Calculated properties

Compound	Symmetry	Functional	Remark	ΔEf [eV atom⁻¹]	measured
VFe5Co4	P4/mmm	PBEsol	doubtful	0.0	-
monoclinic CrSrGeO5	C2/c	PBE+U	-	-2.5	-
trigonal PtSnS4	P-3m1	PBE+D3(BJ)	-	-0.5	-
monoclinic NiTi7Si8	Pm	r2SCAN	doubtful: it includes the strain energy of another functional's geometry	-0.7	-
trigonal ZnMgO2	P3m1	r²SCAN+D4	doubtful: it includes the strain energy of another functional's geometry	-2.3	-
monoclinic NbInO4	P2_1/c	PBEsol	doubtful: it includes the strain energy of another functional's geometry	-2.1	-
cubic Ni3VN	Pm-3m	PBEsol	doubtful: it includes the strain energy of another functional's geometry	0.1	-
monoclinic NiIrGe2	P2_1/m	PBEsol	-	-0.4	-
trigonal Cu4Mg2S3Te3	P3m1	PET-OMat-S (machine-learned potential)	-	-0.5	-
half-Heusler NiTiSi	-	WC	-	-0.8	-
double perovskite NbScBa2O6	Fm-3m	r2SCAN	-	-3.5	-
tetragonal WSO6	P4/mmm	PBEsol	-	-1.2	-
orthorhombic SnTi2O	Cmmm	MACE-MPA-0 (machine-learned potential)	-	-1.2	-
delta-Ga2O3	-	r2SCAN	doubtful: it includes the strain energy of another functional's geometry	-2.1	Ga2O3 (C2/m): formation enthalpy -1079 kJ/mol
orthorhombic Ga2Fe6YGe4	Cmcm	PBE	-	-0.3	-
orthorhombic Sn2Mg3O5	Immm	PBE	-	-2.0	-